Compound  System  Method  Remark  Result
2×1 dimer-reconstructed (100) face of Si0.5Ge0.5, with one H bonded to each dimer atom, once it has adsorbed 3.3 × 10¹⁴ O cm⁻²  cell area 1.23 nm²  RPBE//r2SCAN+rVV10  a rebuilt layer, which a real surface needn't reach; one random arrangement of the alloy; r2SCAN+rVV10 missed its lab check on level shifts  ΔE_vac vs. the unmodified surface (referenced to the potential deep in the slab) 0.05 eV
w-Al0.86Sc0.14N(0001) capacitor (Mo(111) electrodes, shorted, V = 0)  film thickness: 8 cation planes, alloy order: zigzag minority-cation chains, electrodes: bcc Mo strained to the film, interfaces: abrupt, single domain  LDA on r2SCAN+rVV10 geometries  the same calculation in r2SCAN+rVV10 missed its lab check; the electrode is strained by up to 5.8%; includes any change in the interface's bonding  change in the interfacial barrier EC − EF on ferroelectric switching (P away from minus toward the electrode) 0.25 eV
polar orthorhombic (Pca21) ZrO2 with Si on 6.25% of the cation sites, with the dopants filling adjacent cation planes in turn, normal to the polar phase's b axis  stress-free, Zr30Si2O64 cell  r2SCAN+rVV10  -  effective coordination number (ECN) of Si 4.7; mean bond length at Si sites 1.743 Å; effective coordination number (ECN) of Zr 6.5; mean bond length at Zr sites 2.135 Å; effective coordination number (ECN) of O 3.1; mean bond length at O sites 2.085 Å
gaseous GeH3(vinyl)  name: vinylgermane  binary-encounter-Bethe (BEB) theory on Hartree-Fock orbitals with an ωB97M-V threshold  not checked against measurements  total electron impact ionisation cross-section at 100 eV 8.77 Å²; total electron impact ionisation cross-section at 200 eV 6.69 Å²; total electron impact ionisation cross-section at 500 eV 3.80 Å²; total electron impact ionisation cross-section at 1000 eV 2.27 Å²
hydrolytic cleavage of the silicon–nitrogen bond of the SiCN model compound Si(CH3)2(NH2)-NHSiH3 facilitated by aqueous H3PO4  plus 3 explicit H2O, etchant conc. 1 M, proceeding associatively  LC-ωPBE-D3(BJ)/SMD//B3LYP-D4  this method missed its lab check; ωB97M-V's Si-N barriers are far below those from measured etch rates  largest free energy barrier at 25 °C measured from the reactants or any preceding minimum 40.4 kJ/mol; log10 of the Eyring rate constant per bond (s⁻¹) at 25 °C and 1 M etchant 5.7
TiN(111), with a full layer of O in the places of the next N, after adsorbing 9.7 F per nm²  removal of one surface atom as TiF4(g), cell area 0.93 nm²  r2SCAN+rVV10  not checked against measurements; a rebuilt layer, which a real surface needn't reach; an upper bound  ΔE_rem (minimum over sites found, any ligands supplied by the surface) 2.52 eV
PtCl(CO)2 + SiH3Cl abstraction channel of the gas-phase PtCl2(CO)2 + SiH3 reaction  -  transition-state theory with Eckart tunneling on ωB97M-V//ωB97X-D3(BJ)  not checked against measurements; in ωB97M-V at 300 °C it's limited by collisions, so only an upper bound; overstated, as the saddle lies below the reactants; strong spin-orbit coupling is left out  log10(k∞/k_coll) at 100 °C 0.0; log10(k∞/k_coll) at 200 °C 0.0; log10(k∞/k_coll) at 300 °C 0.0; log10(k∞/k_coll) at 400 °C -0.1
a 5-atom Cu cluster on Si(111), with one CH3 on each top Si atom  lowest flat-lying form  r2SCAN+rVV10  may include a change of the surface itself; the program warned about an electronic state; the flat form may be barely stable, or a saddle  shortest intracluster Cu–Cu distance 2.30 Å; shortest adsorbate–H(surface) distance 2.36 Å; Q_Bader of the cluster 0.07 e; cluster-projected net spin moment, Hirshfeld scheme 0.8 Bohr magnetons; adhesion energy relative to the free cluster frozen in its supported geometry (positive = bound) 0.80 eV
bare β-Si3N4(0001)  N atom (bonded to 2 H and C, and to Si of the surface) of intact adsorbed aniline, coverage 0.67 per nm²  HSE06 ΔSCF on r2SCAN+rVV10 geometries  not checked against measurements; the surface is metastable, as it has a lower form  N 1s CLS vs. N bonded to 2 H and C in gaseous benzenamine 2.09 eV
one Sb adatom on freestanding monolayer h-BN with a ring vacancy of six atoms whose 6 edge atoms each bear one H  -  r2SCAN+rVV10  this method missed its lab check; a lower state that displaces an atom of the sheet isn't counted  E_ads at the most favorable site, referenced to the isolated atom, positive for binding 0.20 eV; energy of the Sb atom at its global minimum site, bulk Sb as reference 2.59 eV; most favourable site energy, adatom on the perfect sheet taken as zero -0.04 eV
In-Ga-Zn oxide (amorphous, 1:3:6 metal atomic ratio)  Zn atom (neighbours O at 1.91, 2.04 and 2.08 Å; nearest metal Zn at 2.58 Å; 2.01 Å from the defect) with the most spin in its sphere at an O vacancy holding one H (charge 0; as H on metal; the missing O was bonded to 4 Zn; nearest metals Zn at 2.0 Å, Zn at 2.0 Å, Zn at 2.0 Å, Zn at 2.2 Å and Zn at 3.2 Å)  r²SCAN  not checked against measurements; a learned potential made the glass; it may ionize in a larger cell; the isotropic part lacks core polarization; this form is never the stable one in HSE06  isotropic ⁶⁷Zn hyperfine coupling constant 418 MHz; ⁶⁷Zn hyperfine tensor eigenvalue closest to zero 406 MHz; intermediate-magnitude principal component of the zinc-67 hyperfine interaction 408 MHz; largest-magnitude ⁶⁷Zn A-tensor principal component 440 MHz
Al(CH3)2Cl_ad → Al(CH3)Cl_ad + CH3_ad on CuAl2(001) (θ phase, Al-terminated, 2.2 preadsorbed acac/nm²)  1.83 nm² cell, acac: acetylacetonate  harmonic transition-state theory on optB88-vdW//rev-vdW-DF2  the same calculation in rev-vdW-DF2 missed its lab check on clean surfaces' barriers; the surface itself rearranges; the layer has a lower arrangement that the search missed; may be too fast, as any rise to the separated fragments isn't counted  200 °C forward rate constant, log10(k/s⁻¹) 2.3; 300 °C forward rate constant, log10(k/s⁻¹) 4.0; 400 °C forward rate constant, log10(k/s⁻¹) 5.2
Ni adatom on free-standing monolayer GaS  -  HSE  such sites, shapes and spins missed their lab check  nearest-neighbor Ni–S distance in charge state -1 2.10 Å; vertical height of Ni above the outermost atomic layer of the monolayer, charge state -1 0.23 Å; net atomic charge of Ni from Bader analysis, charge state -1 0.11 e; N_↑ − N_↓ (q = -2) 0.0 Bohr magnetons; nearest-neighbor Ni–S distance in charge state -2 2.12 Å; vertical height of Ni above the outermost atomic layer of the monolayer, charge state -2 0.24 Å
rhombohedral barium titanate  germanium-on-titanium substitution  r²SCAN  this charge state isn't settled  QTAIM charge of the Ge atom with the defect in the -2 charge state 1.42 e
the gas-phase abstraction RhH(CO)4 + CH3 → Rh(CO)4 + CH4  -  ωB97M-V//ωB97X-D3(BJ)  this method missed its lab check on activation energies  ΔH‡(298 K) relative to separated reactants on the doublet surface 0.9 kJ/mol
gaseous AlBr2I⁻  doublet, anion of: dibromoiodoaluminium  ωB97X-D3(BJ)  -  ω_1 (harmonic, 6 modes in ascending order) 66 cm^-1; ω_2 (harmonic, 6 modes in ascending order) 72 cm^-1; ω_3 (harmonic, 6 modes in ascending order) 113 cm^-1; ω_4 (harmonic, 6 modes in ascending order) 281 cm^-1; ω_5 (harmonic, 6 modes in ascending order) 352 cm^-1; ω_6 (harmonic, 6 modes in ascending order) 376 cm^-1
HfO2:Ce (Pca2₁, Ce on 3.12% of cation sites)  fully relaxed, one Hf31CeO64 SQS, uniform shift-across (SA) switching path through Pbcm, O passing through the cation planes  HSE06 on r2SCAN+rVV10 geometries  not checked against measurements  activation barrier for ferroelectric switching 197.6 meV per formula unit
perovskite (SrHfO3)_8 containing 1 Hf-site Y and 1 O-site F  most stable configuration found, fully relaxed, P1 symmetry, pseudocubic a ≤ b ≤ c  PBEsol on r2SCAN+rVV10 geometries  this method missed its lab check  electronic dielectric constant along a 4.24; high-frequency dielectric constant along b 4.33; optical-frequency dielectric constant for E ∥ c 4.33
gaseous InCl2(dmp)⁺  doublet, cation of: dichloro(3-dimethylaminopropyl)indium  ωB97X-D3(BJ)  -  net Hirshfeld charge on the In atom 0.64 e; charge on each chlorine atom by Hirshfeld partitioning -0.17 e; Hirshfeld charge on the 3-dimethylaminopropyl ligand 0.71 e; Hirshfeld atomic spin population of indium 0.12; Hirshfeld spin population per Cl atom 0.05; Hirshfeld spin population on the 3-dimethylaminopropyl ligand 0.79
a-ZrO2-coated a-Al2O3  O atom (bonded to 4 Al at 1.81 to 2.03 Å; 1.6 Å into the amorphous Al2O3 from the interface) in a stack  PBEsol ΔSCF on HSE06 geometries  atoms' shifts narrowly missed their lab check; one small model of the interface; includes this model's interface dipole  O 1s CLS vs. mean BE inside a-ZrO2 0.96 eV; initial-state shift ΔEB of the O 1s level relative to its mean in the interior of the amorphous ZrO2 -0.04 eV; final-state contribution to the O 1s core-level shift relative to the mean line inside the amorphous ZrO2 1.00 eV
gas-phase ion-pair formation e⁻ + ZnMe2(py) → ZnMe(py)⁺ + CH3⁻ + e⁻  py: pyridine  PBE0-D3(BJ)//ωB97X-D3(BJ)  not checked against measurements  thermochemical threshold at 0 K 7.70 eV
Ce-doped monoclinic ZrO2 (P21/c) with 6.25% of cation sites substituted  εxx = εyy = -3% referred to the polar phase's (001) plane, this phase's own lowest-energy orientation, one SQS realization, Zr30Ce2O64  r²SCAN  not checked against measurements; the monoclinic phase is strongly distorted  shortest axis of the pseudocubic unit cell 4.946 Å; pseudocubic lattice parameter bpc, with apc ≤ bpc ≤ cpc 5.146 Å; maximum pseudocubic lattice parameter 5.503 Å
pristine Co(0001)  reaction CoCp2 → C10H9Co* + H* (by C-H scission; CoCp2 = bis(cyclopentadienyl)cobalt) at a full inhibitor layer of (dimethylamino)trimethylsilane (bound by SiMe3(NMe2) → SiC5H14N* + ½ H2; 2.0 per nm²), surface cell area 1.47 nm², p = 10 Pa  transition-state theory on optB88-vdW//r2SCAN+rVV10  not checked against measurements; assumes that the H is carried off; its electronic state is in doubt; the inhibitors move aside, over an unknown barrier; with estimated vibrations  log10(r_net / s⁻¹) per site at 150 °C, competing reactions neglected 4.0; log10(r_net / s⁻¹) per site at 250 °C, competing reactions neglected 3.1; log10(r_net / s⁻¹) per site at 350 °C, competing reactions neglected 2.5
amorphous In-Ga-Zn oxide (In:Ga:Zn = 1:3:2)  O atom (bonded to 2 Ga and 1 Zn; 2.85 Å from the defect) at an O vacancy holding one H (charge -1; as H on metal; the missing O was bonded to 3 Ga; nearest metals Ga at 1.6 Å, Ga at 1.8 Å, Ga at 2.1 Å, Ga at 3.4 Å and Ga at 3.6 Å)  LAK on r2SCAN geometries  such values missed their lab check; a learned potential made the glass; metals trap two of the electrons, and in HSE06 such forms are almost never as stable as charge +1  C_Q (e²qQ/h) of ¹⁷O 4.28 MHz